DFT results

Cl1 F3 Pd1 Rb2(110) surface (#38) (5.3 Å thick film) was studied in GGA-PBEsol, where its surface energy per unit area equals 0.23 J/m2.
Fe6 Ge6 Zr1(10-11) surface (#191) (11.3 Å thick film) was studied in r²SCAN (remark: not the ground state; doubtful), where its surface energy per unit area equals 1.41 J/m2.
Within SevenNet-0 (machine-learned potential), Au2 In6 Sn1(10-10) surface (#164) (12.1 Å thick film) is found to have a surface energy per unit area of 0.37 J/m2.
The (010) surface of Li2TiO3 (C2/c) (8.6 Å film) was studied in WC (remark: doubtful: it includes the strain energy of another functional's geometry), where its surface energy per unit area equals 2.22 J/m2.
C2 Pt1 U2(110) surface (#139) (9.8 Å thick film) was studied in GGA-PBEsol, where its surface energy per unit area equals 1.62 J/m2.
Within LDA+U, perovskite InCrO<sub>3</sub>(001) surface (10.3 Å thick film) (remark: not the ground state; doubtful: it includes the strain energy of another functional's geometry) is found to have a surface energy per unit area of 1.93 J/m2.
Within MS2, As1 K1 Li2(100) surface (#59) (8.9 Å thick film) (remark: doubtful: it includes the strain energy of another functional's geometry) is found to have a surface energy per unit area of 0.59 J/m2.
La2 Pd1 Pt1(11-20) surface (#166) (6.3 Å thick film) was studied in r2SCAN+SOC (remark: doubtful: it includes the strain energy of another functional's geometry), where its surface energy per unit area equals 1.07 J/m2.
Within HSE12s, the (010) surface of Ca2Ni (Pnma) (7.9 Å film) (remark: doubtful: it includes the strain energy of another functional's geometry) is found to have a surface energy per unit area of 0.68 J/m2.
O4 Pd1 Pt1 Rb2(010) surface (#38) (4.9 Å thick film) was studied in r²SCAN, where its surface energy per unit area equals 0.18 J/m2.
Within WC, the (110) surface of L10 FeNi (P4/mmm) (3.5 Å film) is found to have a surface energy per unit area of 3.04 J/m2.
Within r2SCAN+SOC, Al2 Au7 Mg1(110) surface (#139) (8.5 Å thick film) (remark: doubtful: it includes the strain energy of another functional's geometry) is found to have a surface energy per unit area of 1.01 J/m2.
Within vdW-DF3-opt2, Cd2 Mg1 O3(100) surface (#36) (15.8 Å thick film) (remark: doubtful: it includes the strain energy of another functional's geometry) is found to have a surface energy per unit area of 1.03 J/m2.
Within HSE12, Al4 Mn1 Pd3(110) surface (#123) (4.2 Å thick film) (remark: doubtful: it includes the strain energy of another functional's geometry) is found to have a surface energy per unit area of 1.15 J/m2.
Within PET-MAD-S 1.6 (machine-learned potential), ordered ZnS<sub>0.6</sub>Se<sub>0.4</sub>(100) surface (#44) (7.7 Å thick film) is found to have a surface energy per unit area of 0.48 J/m2.
The (110) surface of ScAuAg (I4mm) (9.9 Å film) was studied in r²SCAN, where its surface energy per unit area equals 1.22 J/m2.
Within r²SCAN, Co3 Ni2 Rh1(11-20) surface (#156) (7.6 Å thick film) is found to have a surface energy per unit area of 2.34 J/m2.
Pd2 Sc3 Zn1(110) surface (#123) (7.0 Å thick film) was studied in HSEsol (remark: doubtful: it includes the strain energy of another functional's geometry), where its surface energy per unit area equals 1.44 J/m2.
Within r²SCAN, the (101) surface of Zn2GeTe4 (I-42m) (21.3 Å film) is found to have a surface energy per unit area of 0.27 J/m2.
Within optB88-vdW, the (110) surface of LiBa2RuO6 (Fm-3m) (5.6 Å film) (remark: doubtful: it includes the strain energy of another functional's geometry) is found to have a surface energy per unit area of 0.96 J/m2.
Cu1 Ga2 La1 Pt4(11-20) surface (#166) (10.6 Å thick film) was studied in BEEF-vdW (remark: doubtful: it includes the strain energy of another functional's geometry), where its surface energy per unit area equals 1.15 J/m2.
Ba1 F1 P1 Ru1(101) surface (#129) (11.2 Å thick film) was studied in r²SCAN, where its surface energy per unit area equals 1.01 J/m2.
Al1 F6 Fr2 Tl1(110) surface (#225) (6.4 Å thick film) was studied in PET-MAD-S 1.6 (machine-learned potential), where its surface energy per unit area equals 0.27 J/m2.
Within WC, the (100) surface of Cu2MnSiS4 (I-42m) (13.2 Å film) (remark: doubtful: it includes the strain energy of another functional's geometry) is found to have a surface energy per unit area of 1.06 J/m2.